Computed values

PBEsol gives ScTiNO2 [Imma] (remark: without LO-TO splitting) a highest Γ-point phonon frequency of 786 cm-1. MACE-MPA-0 (machine-learned potential) gives AgCu4NiSn2 [Pmm2] (remark: without LO-TO splitting) a highest Γ-point phonon frequency of 194 cm-1. SevenNet-l3i5 (machine-learned potential) predicts that Al₂CsAgO₄ [#187] (remark: without LO-TO splitting) has a highest Γ-point phonon frequency of 642 cm-1. PBEsol predicts that FeRh₄AuGa₂ [#123] (remark: without LO-TO splitting) has a highest Γ-point phonon frequency of 254 cm-1.